With PBEsol on r2SCAN+rVV10 geometries, we obtain for a substrate-free HfO$_{2}$ film 2 cation layers thick, cut parallel to the (110) plane of the tetragonal P42/nmc crystal (planes indexed in a 3.6 Å × 3.6 Å × 5.2 Å cell, no surface passivation, after in-plane cell relaxation, using pre-relaxation areas) (remark: not checked against measurements; the film left that phase as it relaxed, and what it became depends on the search) a surface excess energy per unit area relative to the parent crystal, averaged over both sides of 0.695 J/m2, an energy above the bulk monoclinic (P21/c) polymorph of 699.1 meV per cation and an abs(E$_{vac}$(top face) − E$_{vac}$(bottom face)) of 0.00 eV.

With one-shot HSE06 on r2SCAN+rVV10 orbitals and geometries, we obtain for a vacuum-separated Hf$_{0.5}$Zr$_{0.5}$O$_{2}$ (101) slab containing 8 cation planes and constructed from the non-centrosymmetric orthorhombic structure (space group Pca2_1) (polar axis along c, alternating Hf and Zr planes, 3 H$_{2}$O adsorbed per 37 Å² surface cell on each side) (remark: not checked against measurements; includes the effect of the field from its faces' net charge; it may have no barrier to the lower form; only metastable) a slab energy in excess of the bulk crystal and free H$_{2}$O at 0 K, divided by the total area of both surfaces of 0.088 J/m2 and a ΔE vs. bulk m-phase (P21/c) and free H$_{2}$O at 0 K of 91.4 meV per cation.